Calculated properties

Crystal & Case & Functional & Remark & Result \\
\hline
thermal atomic layer deposition of NiSi on the mixed Ni/Si-terminated (010) surface of NiSi, indexed with b < a < c, using alternating Ni(Me-amd)2 and SiH3Cl pulses, Ni(Me-amd)2 first & doses: 10 Pa for 2 s then 100 Pa for 10 s, with 5 s purges, Me-amd: N,N'-dimethylacetamidinate & a mean-field microkinetic model on RPBE//rev-vdW-DF2 (worse than guessing on published processes) & this model missed its lab check; may include a sideways shift of the top layer, which this method favours; growth from the precursor alone may be false; the precursor already loosens a ligand as it lands; the model has no sink for the precursor's carbon, so any that stays limits growth; some by-products' volatility is assumed; saturation is unsure, as dense layers rebuild the surface; unlimited, CVD-like growth from an endless supply of gas, off the film's composition, with solid C favoured & net Ni atom uptake per ALD cycle at 300 °C 240 atoms/nm²; net Si atom uptake per ALD cycle at 300 °C 13 atoms/nm²; net Ni atom uptake per ALD cycle at 400 °C 7400 atoms/nm²; net Si atom uptake per ALD cycle at 400 °C 89 atoms/nm² \\
(EtCp)2Ni/HCOOH thermal ALD process for Ni on a Ni(111) surface & doses: 10 Pa for 2 s then 100 Pa for 10 s, with 5 s purges & a mean-field microkinetic model on optB88-vdW//rev-vdW-DF2 (worse than guessing on published processes) & this model missed its lab check; the model has no sink for the precursor's carbon, so any that stays limits growth; no growth of Ni, with solid C favoured; that may be false, as this functional puts deposition too far uphill & net Ni atom uptake per ALD cycle at 100 °C 0.00 atoms/nm²; net Ni atom uptake per ALD cycle at 200 °C 0.00 atoms/nm²; net Ni atom uptake per ALD cycle at 300 °C 0.00 atoms/nm² \\
thermal ALD of Ni2Si on Ni-terminated δ-Ni2Si(100) (axes b < a < c) from Ni(EtCp)2, then SiH4, then H2 & doses: 10 Pa for 2 s then 100 Pa for 10 s then 100 Pa for 10 s, with 5 s purges & a mean-field microkinetic model on optB88-vdW//rev-vdW-DF2 (worse than guessing on published processes) & this model missed its lab check; growth from the precursor alone may be false; the model has no sink for the precursor's carbon, so any that stays limits growth; saturation is unsure, as dense layers rebuild the surface; unlimited, CVD-like growth from an endless supply of gas, off the film's composition, with solid C favoured; not yet steady & net Ni atom uptake per ALD cycle at 300 °C 0.97 atoms/nm²; net Si atom uptake per ALD cycle at 300 °C 1.9 atoms/nm² \\